First-principles data

Q: What does r2SCAN0 give for Si<sub>2</sub>N<sub>2</sub>O in Cmc2<sub>1</sub>, #36 (under +2.25% shear between [001] and [100])?
A: The calculated lowest direct band-gap energy E<sub>dir</sub> is 7.636 eV.

Task: estimate the DFT-HSE06 result for Li<sub>2</sub>GeF<sub>6</sub> in P-31m, #162.
Answer: calculated lowest direct band-gap energy E<sub>dir</sub> 8.935 eV

Task: estimate the DFT-HSE06 result for LiCdTeI in R3m, #160 (same cell size and shape as LiMgTeI).
Answer: calculated lowest direct band-gap energy E<sub>dir</sub> 2.361 eV

Task: estimate the HSE06+D3 result for SeO<sub>2</sub> in Pmc2<sub>1</sub>, #26 (under uniaxial strain of +3% in the [010] direction, other dimensions fixed).
Answer: calculated lowest direct band-gap energy E<sub>dir</sub> 5.573 eV

Q: What does DFT-r2SCAN give for MgAg2SnSe4 in P-42m (-1.5% uniaxial strain along [001])?
A: The calculated lowest direct band-gap energy E<sub>dir</sub> is 0.392 eV.

Q: What does DD-r2SCANH give for InAl3PAs3 in Pmm2 (-3% uniaxial strain along [010])?
A: The calculated lowest direct band-gap energy E<sub>dir</sub> is 2.069 eV.

Task: estimate the DD-RSH-CAM result for YScIn2N4 in Pmm2 (-3% uniaxial strain along [001]).
Answer: calculated lowest direct band-gap energy E<sub>dir</sub> 2.884 eV

Task: estimate the DFT-HSE06 result for SrCuAgGeS<sub>3</sub>Se in P1, #1 (external pressure of 4 GPa) (remark: doubtful: this method may have relaxed the cell to another structure than the given one).
Answer: calculated lowest direct band-gap energy E<sub>dir</sub> 1.827 eV